{"compound": "InB3Sb2As2", "space_group": "Cm", "method": "PET-OMAD-S (machine-learned potential)", "K0 [GPa]": 88}
{"compound": "Sr₄Au₂N", "space_group": "I4/mmm", "method": "PET-OMat-S (machine-learned potential)", "K0 [GPa]": 36}
{"compound": "LiMg₂AlSe₄", "space_group": "I4̄", "method": "PBEsol", "K0 [GPa]": 44}
{"compound": "MgCuInTe₃", "space_group": "Cm", "method": "MACE-MPA-0 (machine-learned potential)", "K0 [GPa]": 42}
{"compound": "CaMgGe₂Al", "space_group": "I4̄m2", "method": "MACE-MPA-0 (machine-learned potential)", "K0 [GPa]": 49}
{"compound": "GaAl₂As₃", "space_group": "C222₁", "method": "PET-OMAD-S (machine-learned potential)", "K0 [GPa]": 66}
{"compound": "CaCu₄In", "space_group": "F4̄3m", "method": "PET-OMAD-S (machine-learned potential)", "K0 [GPa]": 92}
{"compound": "La₃AuCu₂", "space_group": "P4/mmm", "method": "HSE06", "K0 [GPa]": 56}